DFT results

With r2SCAN+rVV10, we obtain for Ti-site-substituted TiO2 of α-PbO2 type containing 1 Sn per 8-formula-unit cell (fully relaxed, space group C2) (remark: not checked against measurements; the α-PbO2-type cell's phonons weren't tested) a shortest lattice constant of 4.564 Å, a middle lattice constant of 4.920 Å, a longest lattice constant of 5.540 Å, a volume per formula unit of 31.10 Å³ and a largest displacement from an ideal site of 0.11 Å. With r2SCAN+rVV10, we obtain for brookite GeO2 (stress-free, space group Pbca) (remark: not checked against measurements; the brookite cell's phonons weren't tested) a shortest lattice constant of 4.982 Å, a middle lattice constant of 5.293 Å, a longest lattice constant of 8.778 Å, a volume per formula unit of 28.93 Å³ and a largest displacement from an ideal site of 0.07 Å. Calculations on α-PbO2-type TiO2 with 1 Be for Ti and 1 O vacancy in 16 formula units (lowest arrangement found, stress-free, space group P1) with r2SCAN+rVV10 (remark: not checked against measurements; the α-PbO2-type cell is partly reconstructed; the α-PbO2-type cell's phonons weren't tested) yield a shortest lattice constant of 4.546 Å, a middle lattice constant of 4.911 Å, a longest lattice constant of 5.482 Å, a volume per formula unit of 30.59 Å³ and a largest displacement from an ideal site of 1.26 Å. Calculations on α-PbO2-type TiO2 with 2 In for Ti and 1 W for Ti in 8 formula units (lowest arrangement found, stress-free, space group P1) with r2SCAN+rVV10 (remark: not checked against measurements; the α-PbO2-type cell's phonons weren't tested) yield a shortest lattice constant of 4.639 Å, a middle lattice constant of 5.000 Å, a longest lattice constant of 5.647 Å, a volume per formula unit of 32.73 Å³ and a largest displacement from an ideal site of 0.24 Å. With r2SCAN+rVV10, we obtain for AgNbO3 (4H) (stress-free, space group Ama2) (remark: not checked against measurements; the 4H hexagonal cell's phonons weren't tested) a shortest lattice constant of 5.686 Å, a middle lattice constant of 5.847 Å, a longest lattice constant of 9.722 Å, a volume per formula unit of 70.60 Å³ and a largest displacement from an ideal site of 2.43 Å. Calculations on anatase TiO2:Mg,F (1 Mg replacing Ti, 2 F replacing O, 8-formula-unit cell) (lowest-energy arrangement identified, zero stress, space group Cm (No. 8)) with r2SCAN+rVV10 (remark: not checked against measurements) yield a shortest lattice constant of 3.769 Å, a middle lattice constant of 3.841 Å, a longest lattice constant of 9.507 Å, a volume per formula unit of 34.40 Å³ and a largest displacement from an ideal site of 0.16 Å. With r2SCAN+rVV10, we obtain for GdScO3 (ilmenite type) (fully optimized at 0 GPa, R-3 space group) (remark: not checked against measurements; the ilmenite-type cell's phonons weren't tested) a shortest lattice constant of 5.563 Å, a middle lattice constant of 5.563 Å, a longest lattice constant of 14.742 Å, a volume per formula unit of 65.84 Å³ and a largest displacement from an ideal site of 0.12 Å. Calculations on anatase TiO2:Ba,F (1 Ba replacing Ti, 2 F replacing O, 16-formula-unit cell) (lowest-energy arrangement identified, zero stress, space group P-4m2) with r2SCAN+rVV10 (remark: not checked against measurements) yield a shortest lattice constant of 3.776 Å, a middle lattice constant of 3.776 Å, a longest lattice constant of 10.151 Å, a volume per formula unit of 36.19 Å³ and a largest displacement from an ideal site of 0.95 Å. With r2SCAN+rVV10, we obtain for brookite TiO2 with 4 Ti replaced by Ge in a cell of 8 formula units (space group P1, single quasi-random configuration, relaxed stress-free cell) (remark: not checked against measurements; the brookite cell's phonons weren't tested) a shortest lattice constant of 5.074 Å, a middle lattice constant of 5.349 Å, a longest lattice constant of 8.992 Å, a volume per formula unit of 30.50 Å³ and a largest displacement from an ideal site of 0.11 Å. With r2SCAN+rVV10, we obtain for wurtzite MgO with 5 Be for Mg in 16 formula units (space group P1, single quasi-random configuration, relaxed stress-free cell) (remark: not checked against measurements; the wurtzite cell's phonons weren't tested) a shortest lattice constant of 3.112 Å, a middle lattice constant of 3.202 Å, a longest lattice constant of 4.729 Å, a volume per formula unit of 20.10 Å³ and a largest displacement from an ideal site of 0.64 Å. With r2SCAN+rVV10, we obtain for Ti-site co-substituted α-PbO2-type TiO2 (1 In + 1 P, 8-f.u. cell) (most stable arrangement identified, P1 cell fully relaxed at 0 GPa) (remark: not checked against measurements; the α-PbO2-type cell's phonons weren't tested) a shortest lattice constant of 4.587 Å, a middle lattice constant of 4.818 Å, a longest lattice constant of 5.644 Å, a volume per formula unit of 31.18 Å³ and a largest displacement from an ideal site of 0.58 Å. Calculations on baddeleyite-type TiO2 with 6 Zr for Ti in 8 formula units (space group P1, single quasi-random configuration, relaxed stress-free cell) with r2SCAN+rVV10 (remark: not checked against measurements; the baddeleyite-type cell's phonons weren't tested) yield a shortest lattice constant of 5.052 Å, a middle lattice constant of 5.153 Å, a longest lattice constant of 5.228 Å, a volume per formula unit of 33.58 Å³ and a largest displacement from an ideal site of 0.17 Å. With r2SCAN+rVV10, we obtain for brookite TiO2 with 1 Ti replaced by Te in a cell of 16 formula units (fully relaxed, space group P1) (remark: not checked against measurements; the brookite cell's phonons weren't tested) a shortest lattice constant of 5.189 Å, a middle lattice constant of 5.457 Å, a longest lattice constant of 9.225 Å, a volume per formula unit of 32.65 Å³ and a largest displacement from an ideal site of 0.43 Å. Calculations on brookite TiO2 with 4 Ga for Ti and 2 O vacancies in 8 formula units (lowest arrangement found, stress-free, space group P21) with r2SCAN+rVV10 (remark: not checked against measurements; the brookite cell's phonons weren't tested) yield a shortest lattice constant of 5.131 Å, a middle lattice constant of 5.490 Å, a longest lattice constant of 9.645 Å, a volume per formula unit of 33.77 Å³ and a largest displacement from an ideal site of 0.94 Å. With r2SCAN+rVV10, we obtain for anatase TiO2 with 4 interstitial H and 1 Ti vacancy in 8 formula units (most stable arrangement identified, P1 cell fully relaxed at 0 GPa) (remark: not checked against measurements) a shortest lattice constant of 3.737 Å, a middle lattice constant of 3.818 Å, a longest lattice constant of 9.635 Å, a volume per formula unit of 34.36 Å³ and a largest displacement from an ideal site of 0.84 Å. With r2SCAN+rVV10, we obtain for anatase TiO2 with 2 Nd for Ti and 1 O vacancy in 8 formula units (lowest arrangement found, stress-free, space group P1) (remark: not checked against measurements; the anatase cell is probably only metastable; the anatase cell is partly reconstructed) a shortest lattice constant of 3.717 Å, a middle lattice constant of 3.945 Å, a longest lattice constant of 10.781 Å, a volume per formula unit of 38.89 Å³ and a largest displacement from an ideal site of 1.41 Å.